LaTaSi₃ (112̄0) surface (space group P6₃/mmc), 12.4-Å-thick slab by r2SCAN+SOC => DOS within ~0.2 eV of EF 0.558 states/eV per atom
Hf₃VS₄Se₄ (space group Pm), two-dimensional (2D) nanosheet, 2-layer-thick film by BEEF-vdW => DOS within ~0.2 eV of EF 0.382 states/eV per atom, spin polarisation of the electronic states near the Fermi level 89.45 %, maximum site-projected spin moment 1.204 μB
NbMo2Pt (space group Ama2), (110) surface, 10.2 Å film by DFT-r2SCAN => DOS within ~0.2 eV of EF 0.910 states/eV per atom
TaW5Mo6 (space group Immm), (001) surface, 13.4 Å film by r2SCAN+SOC => DOS within ~0.2 eV of EF 0.578 states/eV per atom
MnFe₄ (space group R3̄m) by optPBE-vdW => DOS within ~0.2 eV of EF 1.069 states/eV per atom, spin polarisation of the electronic states near the Fermi level 42.82 %, maximum site-projected spin moment 1.990 μB
La₂PdAs (110) surface (space group Cmcm), 8.1-Å-thick slab by DFT-r2SCAN => DOS within ~0.2 eV of EF 0.739 states/eV per atom
Zr₂AuAl₂ (100) surface (space group P4/mbm), 9.8-Å-thick slab by r2SCAN+SOC => DOS within ~0.2 eV of EF 0.585 states/eV per atom
RhPdBi4 (space group P4/mmm), (101) surface, 7.7 Å film by DFT-PBEsol => DOS within ~0.2 eV of EF 0.537 states/eV per atom
IrRh₃ (space group Pm3̄m) by HSE12s => DOS within ~0.2 eV of EF 0.893 states/eV per atom, ⟨vF⟩ 6.552 10⁵ m/s
Mo₂Sb₃ (100) surface (space group C2/m), 17.8-Å-thick slab by DFT-PBEsol => DOS within ~0.2 eV of EF 0.478 states/eV per atom
Co2Ge3 (space group C2/c), (010) surface, 4.9 Å film by r2SCAN+rVV10 => DOS within ~0.2 eV of EF 0.515 states/eV per atom
Pd₅Se₄ (001) surface (space group P2₁/c), 10.8-Å-thick slab by DFT-r2SCAN => DOS within ~0.2 eV of EF 0.415 states/eV per atom
BaAg₂Bi₂ (space group P2₁/m) by DFT-r2SCAN => DOS within ~0.2 eV of EF 0.350 states/eV per atom
MoNiB2 (space group P21/m), (010) surface, 12.1 Å film by DFT-r2SCAN => DOS within ~0.2 eV of EF 0.355 states/eV per atom
RhAs (space group Pnma), (100) surface, 11.2 Å film by WC => DOS within ~0.2 eV of EF 0.674 states/eV per atom
CaNiAl (space group Pbcm), (010) surface, 11.2 Å film by DFT (LDA) => DOS within ~0.2 eV of EF 0.575 states/eV per atom
Nb₅VW₄ (space group P4/mmm) by r2SCAN+rVV10 => DOS within ~0.2 eV of EF 0.854 states/eV per atom
ordered In₀.₆Ga₀.₄Te (110) surface (space group I4/mmm), 9.1-Å-thick slab by DFT-PBEsol (remark: doubtful) => DOS within ~0.2 eV of EF 0.438 states/eV per atom
Ti2CuAl4 (space group R3m), (11-20) surface, 7.0 Å film by DFT-HSE06 => DOS within ~0.2 eV of EF 0.490 states/eV per atom
CaPtGe (space group P6̄2m) by vdW-DF2 => DOS within ~0.2 eV of EF 0.439 states/eV per atom
ScPd₂Cu (100) surface (space group I4/mmm), 6.0-Å-thick slab by DFT (LDA) (remark: doubtful) => DOS within ~0.2 eV of EF 0.471 states/eV per atom
Sc2RuSn (space group P4/mmm), (110) surface, 4.5 Å film by SCAN+rVV10 => DOS within ~0.2 eV of EF 0.677 states/eV per atom
SrPt₂In₃ (110) surface (space group Cmcm), 6.7-Å-thick slab by DFT-PBEsol (remark: doubtful) => DOS within ~0.2 eV of EF 0.516 states/eV per atom
Ba2InO4 (space group I4/mmm), (001) surface, 13.1 Å film by DFT-PBEsol => DOS within ~0.2 eV of EF 1.220 states/eV per atom